an In0.3125Al0.6875As0.625P0.375/Ge heterostructure on a (110) Ge substrate was studied in HSE06 + SOC (remark: this method failed a lab check: barrier for electrons), where its electron barrier from the first layer into the second equals -0.060 eV.

Within r2SCAN+rVV10, I-42m Cu2CdSnS4(001) on I4/mmm BaO2(001) is found to have a work of separation of 0.48 J/m², a shortest distance across of 2.81 Å and an interface dipole of 0.57 eV.